formula	space group	case	functional	shear component of the stress tensor [GPa]
orthorhombic Ta₂MoO₈	Cmm2, orthorhombic	+4.5% [010]/[001] shear strain	SCAN	2.356